First-principles data

| Compound | Case | Functional | Remark | ¹⁷O NMR quadrupolar coupling parameter C_Q [MHz] | Quadrupolar asymmetry |
|---|---|---|---|---|---|
| amorphous InGaZnO4 | O atom (bonded to 1 In, 2 Ga and 1 Zn at 1.85 to 2.40 Å), defect-free, quenched sample 1 | r²SCAN | such values missed their lab check; a learned potential made the glass | 3.98 | 0.70 |